DFT results

[optB88-vdW on rev-vdW-DF2 geometries] clean copper (111) surface, ordered monolayer of the thiol C6HF5S (R-SH → RS* + ½ H2, R = pentafluorophenyl) (remark: this kind of calculation missed its lab check; without the metal adatoms that real thiolates bind): grafting density σ with minimum energy per molecule (σ = 2.6, 3.04 or 3.64) = 3.04 molecules/nm²